DFT results

the reaction HCl* → Cl* + H* on Mo(110) precovered with 8.0 N per nm² (1.12 nm² cell) was studied in harmonic transition-state theory on rev-vdW-DF2 (remark: this method missed its lab check on clean surfaces' barriers; any barrier to entering the layer is left out), where its log10 of the reactive sticking probability at 300 °C, assuming no blocking by the layer equals -4.3.